Computed values

formula & symmetry & case & functional & remark & result \\
\hline
2H-tungsten diselenide & - & $\mathrm{Ag_{W}}$ center, best-case growth conditions for incorporation, μ_Ag = -0.16 eV and μ_W = -1.74 eV with the elemental standard states as zero & r2SCAN+rVV10 with HSE06 band edges & a lower state may be missing; not checked against measurements & defect formation energy at the valence band maximum (q = 0) 3.79 eV; defect formation energy at the valence band maximum (q = -1) 4.48 eV; defect formation energy E^f for a mid-gap Fermi level 3.73 eV \\
4H-silicon carbide & P6$_3$mc & $\mathrm{Ga_{C}}$ center, site 2b, first shell 4 × Si at 1.88 Å on average, in the dopant's best-case growth limit, with Ga at 0 eV and C at -0.59 eV versus their elemental reference phases & r2SCAN with HSE06 band edges & not converged with the cell's size; the defect may not keep this charge in a larger cell; an unsure finite-size correction; not checked against measurements & defect formation energy at the valence band maximum (q = +5) 4.74 eV; defect formation energy at the valence band maximum (q = +4) 4.22 eV \\
YAG (yttrium aluminum garnet) & - & $\mathrm{As_{Y}}$ center, best-case growth conditions for incorporation, μ_As = 0 eV and μ_Y = -6.7 eV with the elemental standard states as zero & r2SCAN with HSE06 band edges & not checked against measurements & defect formation energy at the valence band maximum (q = +2) -1.15 eV; defect formation energy at the valence band maximum (q = +1) 0.34 eV; defect formation energy at the valence band maximum (q = 0) 2.00 eV; defect formation energy E^f for a mid-gap Fermi level 2.00 eV \\
wurtzite zinc(II) oxide & - & $\mathrm{Sb_{Zn}}$ center, best-case growth conditions for incorporation, μ_Sb = 0 eV and μ_Zn = -0.92 eV with the elemental standard states as zero & r2SCAN with HSE06 band edges & not checked against measurements & defect formation energy at the valence band maximum (q = +2) -1.96 eV; defect formation energy at the valence band maximum (q = +1) -0.64 eV; defect formation energy E^f for a mid-gap Fermi level 0.59 eV \\